Task: estimate the r2SCAN+rVV10 result for TlGaSe2 in Cc.
Answer: negative of the reaction energy for O2 uptake 4.55 eV per molecule and first-step O2 uptake by mass 5.6 %

Q: What does r2SCAN+rVV10 give for In2Se3 in R3m?
A: The negative of the reaction energy for O2 uptake is 4.11 eV per molecule and the first-step O2 uptake by mass is 10.3 %.

Task: estimate the HSEsol result for Rb2ZnSb2Te5 in C2/m.
Answer: negative of the reaction energy for O2 uptake 4.21 eV per molecule

Q: What does DFT-r2SCAN give for cubic perovskite BaNbO3?
A: The negative of the reaction energy for O2 uptake is 7.95 eV per molecule and the first-step O2 uptake by mass is 1.4 %.

Task: estimate the HSEsol result for BaSbTe3 in P212121.
Answer: negative of the reaction energy for O2 uptake 4.41 eV per molecule

Task: estimate the HSEsol result for BaSb2Te4 in I-42d (remark: the crystal is unstable).
Answer: negative of the reaction energy for O2 uptake 6.81 eV per molecule